Formula; Space group; Case; Functional; Ionization energy [eV]
(110)-oriented monoclinic GdLa15O24 surface; No. 5; LaO2 termination above O, from the bulk band edges; HSE06 hybrid DFT; 5.01
Sr6Se5S; C2/m; (131) surface, ending in Sr6Se5S over Sr6Se5S, from the bulk band edges; r²SCAN+rVV10; 4.79